Simulation summary

DFT (r2SCAN) gives a (001)-oriented surface of pararammelsbergite (nickel diarsenide) (treated as non-magnetic) a surface energy of 0.76 J/m².
DFT (r2SCAN) gives a (001)-oriented surface of titanium(IV) oxide (space group P-1) a surface energy of 0.69 J/m². In experiments on TiO2 (rutile, P42/mnm), the mean surface energy is 2.2 J/m² (surface enthalpy).
DFT (PBEsol) gives Zr2PtC (space group Cmcm) a density of 10.35 g/cm³, an energy above competing phases of 100 meV/atom and a states at Fermi level of 0.64 per eV per atom.
DFT (r2SCAN) gives HfCa4O6 (space group R-3c) a volume of 13.6 Å³ per atom.